First-principles data

When the Sb_{Bi} defect in rhombohedral Bi (R-3m, #166) (1/32 substitution) is calculated with AM05 (remark: doubtful), the electronic DOS in a window of about ±0.4 eV centered on the Fermi energy is 0.195 states/eV per atom.
We ran r2SCAN on the Mn_{V} defect (6-fold site) in Ti2V3C4 (C2/m, #12) (1/9 substitution) and found that its electronic DOS in a window of about ±0.4 eV centered on the Fermi energy is 0.435 states/eV per atom, its electron spin polarization in an energy window around EF is 4.63 %, its M_tot per cell is 2.151 Bohr magnetons and its maximum site-projected spin moment is 2.414 Bohr magnetons.
When Ru3FeGa2 (P4/mmm, #123) is calculated with PBEsol, the electronic DOS in a window of about ±0.4 eV centered on the Fermi energy is 0.775 states/eV per atom and the maximum site-projected spin moment is 2.403 Bohr magnetons.
We ran optPBE-vdW on Sc3Ru2In3 (P31m, #157) and found that its electronic DOS in a window of about ±0.4 eV centered on the Fermi energy is 0.718 states/eV per atom.
When the Sb_{Bi} defect (5-fold site) in AuSnBi2 (P4/nmm, #129) (1/16 substitution) is calculated with HSE06, the electronic DOS in a window of about ±0.4 eV centered on the Fermi energy is 0.474 states/eV per atom.
We ran MS-PBEl on the Sn_{Al} defect in In3AlAsSb3 (P3m1, #156) (1/4 substitution) and found that its electronic DOS in a window of about ±0.4 eV centered on the Fermi energy is 0.093 states/eV per atom.
We ran PBEsol on the V_{Ni}× defect in Ca2RhNiGe2 (P-4m2, #115) (24-atom host supercell) and found that its electronic DOS in a window of about ±0.4 eV centered on the Fermi energy is 0.701 states/eV per atom.
We ran r2SCAN+SOC on Zr substituting for Hf in HfTa3C2 (P-3m1) (1 in 6) and found that its electronic DOS in a window of about ±0.4 eV centered on the Fermi energy is 0.464 states/eV per atom.
When the Ti_{Al} defect in MnAl12 (Im-3, #204) (1/24 substitution) is calculated with r2SCAN, the electronic DOS in a window of about ±0.4 eV centered on the Fermi energy is 0.374 states/eV per atom.
We ran OFR2 on Hf4SiN3 (P63/mmc) and found that its electronic DOS in a window of about ±0.4 eV centered on the Fermi energy is 0.369 states/eV per atom.
When the As_{Ni} defect (site 2 of 2) in T′-La4Ni3O8 (1/6 substitution) is calculated with PBEsol, the electronic DOS in a window of about ±0.4 eV centered on the Fermi energy is 0.256 states/eV per atom, the electron spin polarization in an energy window around EF is -23.66 %, the M_tot per cell is 1.623 Bohr magnetons and the maximum site-projected spin moment is 0.748 Bohr magnetons.
We ran r2SCAN on the Hf_{Ti} defect (next to 6 Al, 2 Cu and 4 Ti) in Ti6CuAl5 (Cmmm, #65) (1/18 substitution) and found that its electronic DOS in a window of about ±0.4 eV centered on the Fermi energy is 0.845 states/eV per atom.